Calculated properties

According to GAM, the (110) surface of Ni2AgCu5 (Pmm2) (4.2 Å film) has a density of states within about 0.2 eV of the Fermi level of 0.756 states/eV per atom.
According to SOGGA, Ta₄Pd (No. 2) has a density of states within about 0.4 eV of the Fermi level of 0.848 states/eV per atom.
At the DFT-PBEsol level, a Gd(Sc) center (8-fold site) in Sc₅Si₃ (No. 193) (site fraction 1/20) shows a lattice constant a of 7.855 Å, a lattice constant c of 5.801 Å, a mean distance from the doped site to its 8 nearest neighbours of 2.905 Å and a change in volume per atom of 1.603 %.
At the PET-OMAD-S (machine-learned potential) level, LaYRhCu (No. 216) (remark: without LO-TO splitting) shows a top optical phonon of 134 cm-1.
At the MACE-MPA-0 (machine-learned potential) level, a neutral V(Se) center (site 5 of 5) in TaSn₄Se₁₀ (No. 164) (45-atom supercell, referenced to the pure elements) (remark: doubtful: it includes the strain energy of another functional's geometry) shows a defect formation energy of 0.72 eV.
At the rMS-RPBEl level, Ca₂GaAl₂ (No. 12) shows a density of states within about 0.4 eV of the Fermi level of 0.423 states/eV per atom.
According to DFT-r2SCAN, Co substituting for Ir (site 2 of 3) in Y2FeIr4P3 (C222) (1 in 12) has a density of states within about 0.4 eV of the Fermi level of 0.339 states/eV per atom, a spin polarisation near the Fermi level of 3.83 %, a net spin moment of the cell of 8.26 μB and a largest spin moment on one atom of 2.763 μB.
According to r2SCAN+rVV10, Zr₂Ti₅NiSi₈ (No. 6) has a density of states within about 0.4 eV of the Fermi level of 0.502 states/eV per atom.
According to optB86b-vdW, a sheet of Cu2MoSe4 (I-42m) (2 layers) has an electron affinity of 4.43 eV.
At the rev-vdW-DF2 level, a Cd(Ca) center in CaScS₂ (No. 166) (site fraction 1/7) (remark: doubtful: it includes the strain energy of another functional's geometry) shows a substitution energy of 3.58 eV.
According to PET-MAD-S 1.6+D3(BJ) (machine-learned potential), AgBSe₂ (No. 122) has an energy of formation of -0.14 eV/atom.
At the PBEsol+SOC level, the (110) surface of TaNbMoMn (P4mm) (6.6 Å film) (remark: doubtful: it includes the strain energy of another functional's geometry) shows a surface energy of 3.01 J/m2.
At the optPBE-vdW level, an Ag(Zn) center (site 1 of 3) in MgLa₂Pt₃Zn₄ (No. 21) (site fraction 1/12) shows a density of states within about 0.4 eV of the Fermi level of 0.514 states/eV per atom.
At the optB88-vdW level, Au₃Ag₂In₃ (No. 12) shows a density of states within about 0.4 eV of the Fermi level of 0.307 states/eV per atom.
At the DFT-PBEsol level, K2Cu3Ge5O14 (P-1) shows an energy of formation of -1.47 eV/atom.
At the MS0 level, AlB2-type titanium diboride (No. 191) (remark: doubtful: it includes the strain energy of another functional's geometry) shows an energy of formation of -1.04 eV/atom. When it is measured, the formation enthalpy is -304.2 kJ/mol (298 K, nitrogen equilibrium measurements).